{"compound": "H-terminated Ge(110) (one H per surface Ge atom)", "system": "etch step (*Ge)(*GeH)2Ge• + Br2(g) → (*Ge)(*GeH)2GeBr + Br(g) (the dangling bond taking Br from Br2), 1.36 nm² supercell", "method": "r2SCAN+rVV10", "new Ge-Br bond length in the product [Å]": 2.36}